DFT results

the sublimation 1/2 Mg2(C8H11N2)2(tBu)2(s) → MgC12H20N2(g) (C8H11N2 has SMILES CC(C)N=Cc1ccc[n-]1), molecular crystal, space group P-1, 1 formula unit per primitive cell
functional: r2SCAN-D4//rev-vdW-DF2
remark: the same calculation in rev-vdW-DF2 missed its lab check on differences between like compounds
electronic sublimation energy (no vibrational corrections): 141.7 kJ mol⁻¹
Δ_subH at 298 K: 137.5 kJ mol⁻¹